When thermal ALD of Cu on Cu(111) from [CuI]3, then O2, then H2 (doses: 10 Pa for 2 s then 100 Pa for 10 s then 100 Pa for 10 s, with 5 s purges) is calculated with a mean-field microkinetic model on optB88-vdW//rev-vdW-DF2 (worse than guessing on published processes) (remark: this model missed its lab check; growth may be false or begin too cold, as the functionals may put it too far downhill; saturation is unsure, as dense layers rebuild the surface), the lowest temperature of the ALD window (scanned from 50 to 400 °C) is 225 °C and the highest temperature of the ALD window (scanned from 50 to 400 °C) is 350 °C.
When the aqueous cleavage of the Zn-O bond of Zn(OH)(H2O)2-OZn(OH)(H2O)2 (a cluster model of an oxide of In, Ga, Zn or Sn, such as IGZO or ITO) by HO2⁻ (keeping its O-O bond) (3 additional explicit H₂O, etchant at 1 mol L⁻¹, path starting with binding of the new group at the metal center) is calculated with PBE0-D3(BJ)/SMD//B3LYP-D4 (remark: this method missed its lab check; the change with temperature is unreliable; the metal has fewer neighbors than in many solids, so may react far more easily than its film; the metal may hold too few waters; ωB97M-V's barriers on metals are below measured ones; forms with a further bridge, which can be much lower, were left out), the log10 of the Eyring rate per bond in s⁻¹ (80 °C, 1 mol/L of etchant) is 8.1.
When an O atom (bonded to 1 In and 2 Ga; 3.73 Å from the defect) at an O vacancy with one H 2.2 Å away (charge -1; as H on metal; the missing O was bonded to 3 Ga; the metals nearest to the vacant site are Ga at 1.5 Å, Ga at 1.6 Å, Ga at 2.2 Å, In at 3.2 Å and Ga at 3.4 Å) in non-crystalline In-Ga oxide of metal composition In:Ga = 1:5 is calculated with HSE06 on r2SCAN geometries (remark: such values missed their lab check; a learned potential made the glass; metals trap two of the electrons, and in HSE06 such forms are almost never as stable as charge +1), the quadrupole coupling C_Q of ¹⁷O is 6.92 MHz.
When an O atom (neighbours Zn at 1.98 Å (which has 4 O), Zn at 2.00 Å (5 O), Zn at 2.08 Å (4 O), In at 2.18 Å (5 O); 2.71 Å from the defect) at an O vacancy (charge +2; the missing O was bonded to 2 In and 1 Zn; nearest metals Zn at 2.3 Å, In at 2.3 Å, In at 2.8 Å, In at 3.1 Å and In at 3.2 Å) in amorphous In-Ga-Zn oxide (In:Ga:Zn = 2:1:3) (1 eV broadening, energy scale calibrated to ZnO's measured peak) is calculated with r2SCAN with a full core hole (remark: such values missed their lab check; a learned potential made the glass), the onset of the O K-edge absorption (where the cross-section reaches 0.25 Mb) is 531.49 eV, the centroid of the O K-edge absorption (over 528 to 548 eV) is 538.50 eV, the peak energy of the O K-edge absorption (1st of 3 peaks) is 534.3 eV, the peak energy of the O K-edge absorption (2nd of 3 peaks) is 540.2 eV and the peak energy of the O K-edge absorption (3rd of 3 peaks) is 544.6 eV.
When the dissociation of adsorbed AlHCl2 into adsorbed AlCl2 and H on the Al/Ru-terminated RuAl(110) surface is calculated with harmonic transition-state theory on r2SCAN+rVV10//rev-vdW-DF2 (remark: the same calculation in rev-vdW-DF2 missed its lab check on barriers; the slab's lower magnetic state isn't used), the log10 of the forward rate constant in s⁻¹ (200 °C) is 12.7, the log10 of the forward rate constant in s⁻¹ (300 °C) is 12.8, the log10 of the forward rate constant in s⁻¹ (400 °C) is 12.9 and the log10 of the reaction probability per collision from the gas (300 °C) is 0.0.
When Hf on Si's site next to interstitial O in α-quartz SiO2 (P3221) (charge +2, spin 1, about C1 symmetry, nucleus: O with 1 O at 1.22 Å and 1 Si at 1.90 Å, 1.22 Å from the atom with the most spin) is calculated with PBEsol on HSE06 geometries, the isotropic ¹⁷O hyperfine coupling a is -27.7 MHz, the axial ¹⁷O hyperfine coupling b (A∥ = a + 2b) is 30.6 MHz, the quadrupole coupling eQVzz/h of ¹⁷O is -9.67 MHz and the net spin on the atom (in its Voronoi cell) is 0.684 electrons.
We ran transition-state theory on r2SCAN+rVV10 on the reaction SiH4(g) → SiH3* + H* (dissociative adsorption) at two atoms of one trimer (bare As and bare As) on clean InAs(111)B-2×2 (1.92 nm² cell) (remark: this method missed its lab check on barriers) and found that its log10 of the rate of crossing the barrier in s⁻¹ (from the gas at 1 Torr, per free site, 400 °C) is -9.1, its log10 of the rate of crossing the barrier in s⁻¹ (from the gas at 1 Torr, per free site, 550 °C) is -6.8, its log10 of the rate of crossing the barrier in s⁻¹ (from the gas at 1 Torr, per free site, 700 °C) is -5.2, its log10 of the rate constant of crossing the barrier in s⁻¹ (from the adsorbed state, 400 °C) is -2.2 and its log10 of the rate constant of crossing the barrier in s⁻¹ (from the adsorbed state, 550 °C) is 0.4.
When rock salt AlN with Si on 2.08% of the cation sites and C on 2.08% of the anion sites (stress-free, one quasi-random Al47SiCN47 cell) is calculated with r2SCAN+rVV10, the mean Bader charge of Al is 2.54 e, the mean Bader charge of Si is 3.10 e, the mean Bader charge of N is -2.54 e and the mean Bader charge of C is -3.18 e.
When an ordered monolayer of the phosphonic acid C12H27O3P (R-PO(OH)2 → RPO3H* + ½ H2, R = dodecyl) on bare WC(0001), ending in W (areal density 3.42 nm⁻², 1-molecule supercell) is calculated with optB88-vdW on rev-vdW-DF2 geometries (remark: this kind of calculation missed its lab check; such changes were mostly too negative; noisy by about 0.05 eV), the change in work function on coating is -2.49 eV.
When an F atom (bonded to C, and to Hf of the surface) of intact adsorbed CHF3 on clean m-HfO2(-111) (coverage 0.76 × 10¹⁴ cm⁻²) is calculated with PBEsol ΔSCF on r2SCAN+rVV10 geometries (remark: its lab check passed, but had no case like this), the core-level F 1s binding energy (from the vacuum level of the adsorbate-free surface, calibrated to one measured line) is 693.73 eV.
When aqueous H2O2–F⁻ oxidation of the Ge–H bond of GeH(SiH3)2–H as a molecular model of SiGe (concerted oxidation pathway, 3 extra explicit waters, 1 mol L⁻¹ pre-associated etchant) is calculated with r2SCAN-D4/SMD//B3LYP-D4 (remark: this method missed its lab check), the Gibbs energy of the reactant complex relative to the separated reactants (25 °C) is 23.5 kJ/mol, the Gibbs energy of the transition state relative to the separated reactants (Ge-O forms, H-O forms, Ge-H breaks, O-O breaks and H transfer, 25 °C) is 92.4 kJ/mol and the Gibbs energy of the product complex relative to the separated reactants (25 °C) is -327.5 kJ/mol.
We ran PBE0-D3(BJ)/SMD//B3LYP-D4 on Ge-Ge bond cleavage by HF in the germanium cluster model Ge(GeH3)(OH)2-GeH3 in water (adduct-free direct alternative to the lowest reaction path identified, at 1 M etchant with 6 more explicit waters) (remark: this method missed its lab check; ωB97M-V's barriers for Ge and SiGe are far above those from measured etch rates) and found that its Gibbs energy barrier at 25 °C (largest rise from the reactants or any minimum reached first) is 129.5 kJ/mol.
When C in an interstitial position next to a La-site vacancy in Al2La (Fd-3m) is calculated with RPBE (remark: not checked against measurements; a host atom left its site as it relaxed), the formation energy relative to that of C's most stable site (extreme Al-rich limit, where a native defect costs no energy) is 0.00 eV, the formation energy relative to that of C's most stable site (extreme La-rich limit, where a native defect costs no energy) is 1.96 eV and the formation energy relative to that of C's most stable site (chemical potentials midway between their two extremes) is 0.81 eV.
When gaseous AsH2(SiMe3) (name: (trimethylsilyl)arsine) is calculated with binary-encounter-Bethe (BEB) theory on G0W0 levels//ωB97X-D3(BJ) (remark: not checked against measurements), the total electron-impact ionization cross section at 70 eV is 18.4 Å², the total electron-impact ionization cross section at 100 eV is 17.3 Å², the total electron-impact ionization cross section at 200 eV is 13.1 Å², the total electron-impact ionization cross section at 500 eV is 7.35 Å² and the total electron-impact ionization cross section at 1000 eV is 4.38 Å².
When H2O2/r-SnO2(110) (clean) (molecularly adsorbed at 0.78 per nm²) is calculated with RPBE-D3//r2SCAN+rVV10 (remark: depends on the slab's thickness; at best metastable, as a reacted form is lower in r2SCAN+rVV10), the adsorption energy (negative if bound) is -1.19 eV.
When a surface Ga atom (bonded to 3 As, and to C of the adsorbate; 0.3 Å below the adsorbate-free surface's top heavy atom) beside intact adsorbed AlMe3 on clean GaAs(110) surface (coverage 0.74 × 10¹⁴ cm⁻²) is calculated with r2SCAN ΔSCF on r2SCAN+rVV10 geometries (remark: its lab check passed, but had no case like this; its calibration, in a metal, may not carry over), the core-level Ga 2p3/2 binding energy (from the vacuum level of the adsorbate-free surface, calibrated to one measured line) is 1121.46 eV.
We ran DD-PBE0 on HSE06 geometries on a Ge atom occupying an Al lattice site next to a Li atom occupying an Al lattice site in wurtzite AlN (charge +1, spin 1, about C1 symmetry, nucleus: Al with 4 N at 1.87 to 1.90 Å, 4.62 Å from the atom with the most spin) (remark: the ground state is unsure; the isotropic part lacks core polarization) and found that its isotropic ²⁷Al hyperfine coupling a is -12.9 MHz and its axial ²⁷Al hyperfine coupling b (A∥ = a + 2b) is 0.51 MHz.
We ran ωB97M-V//ωB97X-D3(BJ) on the protolytic elimination of HCl from SiCl4 + CH3C(O)OH to form SiCl3OC(CH3)(O) in the gas phase and found that its reaction enthalpy at 298 K is -3.1 kJ/mol, its Gibbs energy of reaction at 100 °C and 1 bar is 1.6 kJ/mol, its Gibbs energy of reaction at 200 °C and 1 bar is 3.2 kJ/mol, its Gibbs energy of reaction at 300 °C and 1 bar is 4.8 kJ/mol and its Gibbs energy of reaction at 400 °C and 1 bar is 6.3 kJ/mol.
When Ba- and Ta-codoped o-HfO2 (Pca2₁), Ba at 3.12% and Ta at 6.25% of the cation sublattice (σ = 0, Hf29Ta2BaO64 SQS (one configuration), homogeneous P reversal through P4_2/nmc) is calculated with GGA-PBEsol (remark: not checked against measurements), the switching barrier is 65.6 meV per formula unit, the energy of the reversed state relative to the start, with the dopants left in place is -6.7 meV per formula unit and the spontaneous polarization (half the charge switched along c) is 54.1 μC/cm².
When an added F atom (bonded to 1 As at 1.89 Å and 1 Ga at 1.97 Å with an angle of 145°; 1.0 Å into the In0.5Ga0.5As from the interface) at an As dangling bond (backed by two Ga and one In) with added F (charge 0; 0.9 Å into the In0.5Ga0.5As from the interface) in a stack of Al2O3-on-In0.5Ga0.5As heterostructure with (110) substrate orientation is calculated with HSE (remark: one small model of the interface; the alloy is an ordered stand-in), the intrinsic-atomic-orbital (IAO) charge of F (ground state) is -0.44 e.
When an O atom (bonded to 1 In and 3 Ga; to 1 In and 2 Ga without the defect; 3.54 Å from the defect) at an O vacancy holding two H (charge +2; as one H on metal and a hydroxyl; the missing O was bonded to 1 Ga and 3 Zn; nearest metals Zn at 1.8 Å, Zn at 1.9 Å, Ga at 2.2 Å, Zn at 2.9 Å and Ga at 3.3 Å) in amorphous 1:3:2 indium-gallium-zinc oxide is calculated with HSE06 on r2SCAN geometries (remark: such values missed their lab check; a learned potential made the glass), the quadrupole coupling C_Q of ¹⁷O is 1.83 MHz.
When a Ge substitutional next to F in an interstitial position in Si-I (spin state with total moment 1 μB for defect charge 0 and 0 μB for defect charge -1, metastable form of the defect at charge -1) is calculated with HSE (remark: one charge is never the lowest (negative U); it has rearranged away from the named sites; the pair isn't bound at some charges; one charge would lose its carrier to a band), the mass-weighted displacement ΔQ between the charge states (0/-1) is 2.44 amu^½ Å and the largest displacement of an atom between the charge states (0/-1) is 0.27 Å.
When the homogeneous gas reaction in which Co(CH2CHCH2)(CO)2 oxidatively adds HI to afford CoH(CH2CHCH2)I(CO)2 is calculated with ωB97X-D3(BJ), the Hirshfeld charge on the Co in the first reactant is -0.01 e, the I-H distance (reacting bond in the second reactant) is 1.61 Å, the I-H Mayer bond order (reacting bond in the second reactant) is 0.99 and the Hirshfeld charge on the I in the second reactant is -0.06 e.
We ran HSE06 on r2SCAN geometries on an In atom (neighbours O at 2.10, 2.15, 2.26 and 2.49 Å; H at 2.44 Å; nearest metal Zn at 2.72 Å; 2.27 Å from the defect) with the most spin in its sphere at an O vacancy holding one H (charge 0; as H on metal; the missing O was bonded to 1 In, 1 Ga and 1 Zn; nearest metals Ga at 1.7 Å, Zn at 2.2 Å, In at 2.3 Å, Ga at 2.8 Å and Ga at 3.3 Å) in amorphous InGaZnO4 of low density (5.53 g/cm³) (remark: a learned potential made the glass; it may ionize in a larger cell; this form is never the stable one in HSE06) and found that its net s spin on the atom (in its PAW sphere) is 0.260 electrons, its net p spin on the atom (in its PAW sphere) is 0.053 electrons and its net d spin on the atom (in its PAW sphere) is 0.002 electrons.